monoclinic ordered Sn0.1Si0.7Ge0.2 in Cm, No. 8
functional: r²SCAN
volume per atom: 21.9 Å³/atom

rhombohedral AlFeB2O6 in R-3, No. 148
functional: r²SCAN
remark: not the ground state
net magnetization: 0.50 Bohr magnetons per atom